DFT results

[B2GP-PLYP-D3(BJ)//ωB97X-D3(BJ)] gas-phase dissociative ionization e⁻ + Ru(CO)3(PMe3) → Ru(CO)2(PMe3)⁺ + CO + 2 e⁻ (remark: not checked against measurements): 0 K thermochemical threshold energy = 8.68 eV
[r²SCAN+rVV10 on rescaled r²SCAN geometries] CoAl (space group Pm-3m), C at a vacancy trap on the Al sublattice (remark: not checked against measurements; run without spin, though r2SCAN would give the crystal moments): common logarithm of the vacancy content per matrix atom that puts half of the C in C–vacancy complexes at 100 °C = -33.2, common logarithm of the vacancy content per matrix atom that puts half of the C in C–vacancy complexes at 400 °C = -18.8, common logarithm of the vacancy content per matrix atom that puts half of the C in C–vacancy complexes at 800 °C = -12.1
[a mean-field microkinetic model on r²SCAN+rVV10//rev-vdW-DF2 (worse than guessing on published processes)] thermal ALD process for MoSi2 with Mo(C6H6)2 as the first precursor and Si3H8 as the second reactant on Si-terminated tetragonal MoSi2(112), doses: 10 Pa for 2 s then 100 Pa for 10 s, with 5 s purges (remark: this model missed its lab check; the model has no sink for the precursor's carbon, so any that stays limits growth; saturation is unsure, as dense layers rebuild the surface; no growth of MoSi2; that may be false, as this functional puts deposition too far uphill; the lack of growth may be false, as a ligand can't leave in the model): net Mo deposition per ALD cycle at 200 °C = 0.00 atoms/nm², net Si deposition per ALD cycle at 200 °C = 0.00 atoms/nm²
[r²SCAN+rVV10 with HSE06 band edges] AlSb (space group F-43m), nitrogen interstitial (remark: a lower state may be missing; spin-orbit coupling matters here, and is left out): trap level Et − Ev (+1/0) = 0.17 eV, trap depth Ec − Et (+1/0) = 1.59 eV, trap level Et − Ev (0/-1) = 0.83 eV, trap depth Ec − Et (0/-1) = 0.92 eV, trap level Et − Ev (-1/-3) = 1.12 eV, trap depth Ec − Et (-1/-3) = 0.64 eV
[r²SCAN-D4//ωB97X-D3(BJ)] gaseous ZrClI, name: chloroiodozirconium (remark: not checked against measurements; a ground state's spin is unsure; probably a little low, as the bonds to iodine come out too short): anion vertical electron detachment energy (VEDE) = 1.44 eV
[DFT-HSE06] polar Pca2₁ phase of Hf0.5Zr0.5O2 with 3.12 cat.% Pb and compensating vacancies on 1.56% of O sites, 0 GPa, Zr16Hf15PbO63 quasirandom supercell, single configuration, single domain, 1-axis on the long axis, 3-axis on the polarization vector as defined from cubic fluorite (remark: not checked against measurements): piezoelectric charge coefficient (d33) = -1.4 pm/V, piezoelectric charge coefficient (d31) = -4.3 pm/V, piezoelectric charge coefficient (d32) = -2.5 pm/V, piezoelectric charge coefficient (d15) = -4.0 pm/V, piezoelectric charge coefficient (d24) = 6.4 pm/V, d33,f (clamped film, along c) = -3.24 pm/V
[ωB97M-V//r²SCAN+rVV10] clean (010)-oriented β-Ga2O3 slab, reaction GaCl3(TMEDA)* + 3 H* (on O) → Ga vacancy holding 3 H + GaCl3(TMEDA)(g) (TMEDA = tetramethylethylenediamine) at a top Ga atom (originally bonded to 3 O), 1.37 nm² supercell (remark: not checked against measurements; a state may be metastable; the surface is metastable, as it has a lower form): etch product desorption energy = 3.00 eV
[CCSD(T)//ωB97X-D3(BJ)] ionizing electron–molecule collision e + Mn(CO) → CO + Mn⁺ + 2e in the gas phase (remark: not checked against measurements): 0 K thermochemical threshold energy = 7.41 eV